Compound	Theory	Cell volume per atom [Å^3/atom]
chalcopyrite cadmium germanium arsenide	PBEsol	25.0